DFT results

Q: What does r2SCAN+rVV10 give for HF-adsorbed fluorinated β-Ga<sub>2</sub>O<sub>3</sub>(010) (4.4 HF nm⁻², rearranged termination with terminal and bridging F) (1.37 nm² cell) (remark: a rebuilt layer, which a real surface needn't reach)?
A: The ΔE<sub>vac</sub> vs. the unmodified surface (referenced to the potential deep in the slab) is -1.31 eV.

Task: estimate the rev-vdW-DF2 result for a substitutional Mn impurity at a lattice site 3.7 Å beneath the (110) surface of Cu (remark: this method missed its lab check on pure metals).
Answer: Mn-for-Cu replacement energy relative to a single Mn atom in vacuum and solid Cu -3.38 eV

Q: What does DFT-r2SCAN give for an arsenic–indium divacancy (V<sub>As</sub>–V<sub>In</sub>) in CuAu-I ordered In<sub>0.5</sub>Ga<sub>0.5</sub>As (In and Ga in alternate (001) planes (the real alloy is mostly random), charge 0, atom: Ga with 3 As at 2.40 to 2.42 Å, 3.1 Å from the defect)?
A: The ground-state q<sub>Bader</sub>(Ga) is 0.62 e and the defect-induced change in the Bader charge on gallium is -0.06 e.

Q: What does rev-vdW-DF2 give for Rh(211) slab with an OH adsorbate layer (1.07 nm² cell)?
A: The ΔE<sub>f</sub> per adsorbate at 15.9 nm^-2 vs. H<sub>2</sub>O(g) and H<sub>2</sub>(g), mean is 0.01 eV and the ΔE<sub>f</sub> per adsorbate at 16.9 nm^-2 vs. H<sub>2</sub>O(g) and H<sub>2</sub>(g), mean is 0.06 eV.

Task: estimate the transition-state theory on HSE06-D3(BJ)//r2SCAN+rVV10 result for the reaction Ru(tmm)(CO)3 → Ru(tmm)(CO)2* + CO (Ru(tmm)(CO)3 = tricarbonyl(trimethylenemethane)ruthenium) at a full inhibitor layer of butylphosphonic acid (bound by BuPO3H2 + OH* → PC4H10O3* + H2O; 1.4 per nm²), less one molecule per cell, on amorphous WO<sub>3</sub> with an OH density of 4.1 nm⁻², as a model of native W oxide (1.46 nm² cell, gas at 10 Pa) (remark: not checked against measurements; an unconfirmed saddle; one patch of a glass that a learned potential made; with estimated vibrations).
Answer: log₁₀ of the net reaction rate per surface site (s⁻¹) at 150 °C, side reactions ignored -11.0, log₁₀ of the net reaction rate per surface site (s⁻¹) at 250 °C, side reactions ignored -9.1 and log₁₀ of the net reaction rate per surface site (s⁻¹) at 350 °C, side reactions ignored -7.7

Q: What does optB88-vdW//rev-vdW-DF2 give for CO adsorbate on the silicon-terminated (111) face of TiSi<sub>2</sub> in the C54 structure (remark: the same calculation in rev-vdW-DF2 missed its lab check on binding energies)?
A: The Gibbs free energy change on adsorption (harmonic) at 200 °C and 10 Pa is -0.13 eV, the Gibbs free energy change on adsorption (harmonic) at 300 °C and 10 Pa is 0.10 eV and the Gibbs free energy change on adsorption (harmonic) at 400 °C and 10 Pa is 0.33 eV.

Q: What does transition-state theory on rev-vdW-DF2//r2SCAN+rVV10 give for the reaction [C2H3O2]* + MoCl5 → Cl* + [C2H3O2]MoCl4* at a full inhibitor layer of acetic acid (bound by AcOH → C2H3O2* + ½ H2; 7.2 per nm²) on clean (111) surface of platinum (1.67 nm² cell, gas at 10 Pa) (remark: not checked against measurements; an unconfirmed saddle; each molecule is taken to wait as the bound ion; with estimated vibrations)?
A: The log10 of the reaction probability at 400 °C is -18.1.

Task: estimate the DFT (LDA) result for Ti-doped polar orthorhombic HfO<sub>2</sub> (Pca2₁) with Ti on 9.38% of cation sites (stress-free, one quasi-random Hf29Ti3O64 cell) (remark: not checked against measurements).
Answer: a-axis length 5.166 Å, unit-cell edge b 4.947 Å and lattice parameter c 4.976 Å

Q: What does r2SCAN+rVV10 give for a free-standing (001) slab of tetragonal (P42/nmc) ZrO<sub>2</sub> with 6 cation layers (indexed on a 3.6 × 3.6 × 5.2 Å cell, with 2 H2O taken up on each face per 26 Å² cell) (remark: not checked against measurements; the film left that phase as it relaxed, and what it became depends on the search)?
A: The excess stress per surface in the direction of the 5.08 Å cell edge (positive values tensile) is -5.48 N/m, the excess in-plane normal force per unit width per face perpendicular to the 5.08 Å cell edge (positive in tension) is -5.48 N/m and the magnitude of the shear component of the excess stress per face along the 5.08 Å axis is 0.84 N/m.

Task: estimate the ωB97M-V/SMD//B3LYP-D4 result for aqueous-phase Si–N bond scission by F⁻/NH<sub>4</sub>⁺ in the SiN_x model cluster SiF<sub>3</sub>-NHSiH<sub>3</sub> (3 further explicit waters, etchant at 1 mol/L, its parts already together, associative path) (remark: this method missed its lab check; the change with temperature is unreliable; ωB97M-V's Si-N barriers are far below those from measured etch rates).
Answer: activation free energy at 80 °C (largest rise from the reactants or any earlier minimum) 38.9 kJ mol⁻¹ and log10 of the reaction rate per bond in 1/s from the Eyring equation at 80 °C with the preassociated etchant complex at 1 M 7.1

Q: What does ωB97X-D3(BJ) give for gaseous HfCl2(OMe)2 (name: dichlorodimethoxohafnium)?
A: The energy of zero-point vibrations is 2.338 eV.

Task: estimate the DFT-r2SCAN result for B on Be's site in wurtzite BeO (P63mc) (charge +1, atom: O with 1 B at 1.51 Å and 3 Be at 1.73 Å, 1.5 Å from the defect).
Answer: ground-state q<sub>Bader</sub>(O) -1.69 e and defect-induced change in the Bader charge on oxygen 0.03 e